First-principles data

ZrTe<sub>2</sub> (zirconium ditelluride) (P-3m1, #164), (0001) plane strained biaxially by +0.75% by PBE+D3(BJ) (remark: without LO-TO splitting) -> highest phonon wavenumber at q = 0 (without LO–TO splitting) 222 cm^-1
MgI<sub>2</sub> (magnesium iodide) (R-3m, #166), (0001) plane strained biaxially by -1.6% by PBE+D3(BJ) -> energy relative to the unstrained structure 3.521 meV/atom, average in-plane stress (σ<sub>xx</sub> + σ<sub>yy</sub>)/2 (tensile > 0) -1.029 GPa
La<sub>2</sub>SbF<sub>2</sub>Cl (P4mm, #99) by PBE (remark: without LO-TO splitting) -> highest phonon wavenumber at q = 0 (without LO–TO splitting) 267 cm^-1
GeBiSbS<sub>4</sub>, 2D sheet, in-plane ε<sub>xx</sub> = ε<sub>yy</sub> = +0.5% by HSE06@PBE (remark: doubtful) -> electron affinity (EA) 4.87 eV
Co<sub>2</sub>Al<sub>13</sub>Cd (Amm2, #38) by WC -> volume per atom 16.1 Å³ per atom
zinc-blende magnesium selenide by LDA (remark: without LO-TO splitting) -> highest phonon wavenumber at q = 0 (without LO–TO splitting) 279 cm^-1
ordered In<sub>0.5</sub>GaAl<sub>0.5</sub>O<sub>3</sub> (R3, #146) by r²SCAN (remark: doubtful) -> m<sub>h</sub>* (harmonic average over directions) 1.749 m0
GaY2BSb4 (Pm) by PBEsol -> formation enthalpy -0.30 eV per atom
Y<sub>2</sub>ScAlO<sub>6</sub> (P-6m2, #187), at 3 GPa by PBEsol -> frequency of the lowest Γ-point optical mode (negative values denote imaginary frequencies) 102.6 cm^-1, orientationally averaged electronic relative permittivity ε<sub>r</sub>,∞ 4.085, long-wavelength refractive index n<sub>∞</sub> averaged over polarisation directions 2.021, extraordinary minus ordinary refractive index -0.020
CuPt-ordered In<sub>0.5</sub>Al<sub>0.5</sub>P (R3m, #160), (0001) plane strained biaxially by -1.2% by GFN1-xTB (tight binding) -> volume per atom 23.4 Å³ per atom
SnSi3C2Ge2 (Cm), +0.5% biaxial strain in the (001) plane by PBE -> calculated band gap E<sub>g</sub> 0.00 eV
PtSeTe (P3m1, #156) by LDA -> electronic DOS in a window of about ±0.2 eV centered on the Fermi energy 0.333 states/eV per atom, average v<sub>F</sub> 5.548 10⁵ m/s